According to HSE06@PBE, a sheet of Zr2Se3S has an ionization potential (IP) of 6.22 eV.
According to WC, a (001) film of AlAs (about 8 Å thick) has a DOS within ~0.2 eV of E_F of 0.533 states/eV per atom.
According to GGA-PBEsol, the (010) surface of Li2TiO3 (C2/c) (8.6 Å film) has an average nearest-neighbor distance of 1.896 angstrom, a slab thickness d between the centres of the outermost atoms of 7.644 angstrom and a shortest interatomic distance of 1.782 angstrom.
At the GGA-PBEsol level, trigonal ordered ZnS₀.₅Te₀.₅ (P3m1, No. 156) shows an atomic volume of 23.3 Å3/atom.
At the LDA level, rhombohedral CdPbSeTe (R3m, No. 160) shows an elastic tensor component C44 of 29.61 GPa, a polycrystalline Poisson's ratio ν (Hill average) of 0.329, a longitudinal wave velocity of the polycrystalline aggregate of 3.366 km s⁻¹, a v_t (polycrystal) of 1.701 km s⁻¹ and a θ_D from the mean sound velocity of 189.6 K.
At the MACE-MPA-0 (machine-learned potential) level, monoclinic Nb₂YLaO₈ (C2, No. 5) shows an atomic volume of 13.6 Å3/atom.
At the GGA-PBEsol level, substitutional zinc on the copper site (ZnCu) (site 1 of 2) in tetragonal Cu₃PTe₄ (I4̄2m, No. 121) (1 in 12) shows a substitutional energy of -0.21 eV.
According to GGA-PBE, a neutral nickel antisite on the silicon site (NiSi) in tetragonal NiPtSi (I4̄m2, No. 119) (24-atom cell) has a DOS within ~0.4 eV of E_F of 0.548 states/eV per atom.